At the rev-vdW-DF2 level, a single H atom bound to the Si-terminated tetragonal WSi₂(112) slab already carrying 14.5 F adatoms per nm² (1.24 nm² of surface per periodic cell) (remark: the surface itself rearranges; the layer rearranges into a lower form than its reference; the layer has a lower arrangement that the search missed; may include a further rebuilding of the surface) shows a shortest bond from adsorbate H to surface Si of 1.62 Å and a shortest bond from adsorbate H to surface W of 1.90 Å.